Calculated properties

Bi4SeS3Cl4 [No. 6]
functional: r2SCAN+D4
remark: doubtful: the cell and its end members may not have kept one structure
energy relative to the composition-weighted average of BiSCl and BiSeCl in their Pnma forms: 3.690 meV per atom